DFT results

| Crystal | Symmetry | Case | Theory | Result |
|---|---|---|---|---|
| orthorhombic HfTiC2 | Pmmn | - | PBEsol+D3(BJ) | Fermi-level density of states 0.142 states/eV per atom |
| cubic Ni2PdSn | Fm-3m | - | WC | Fermi-level density of states 0.619 states/eV per atom; average Fermi velocity 5.575 10⁵ m/s |
| hexagonal Cd2SbI | P-6m2 | P = 0.5 GPa | PBEsol | Fermi-level density of states 0.375 states/eV per atom; average Fermi velocity 6.270 10⁵ m/s |
| hexagonal CaCu5 | P6/mmm | at the lattice parameters of YCu5 | r2SCAN | Fermi-level density of states 0.397 states/eV per atom |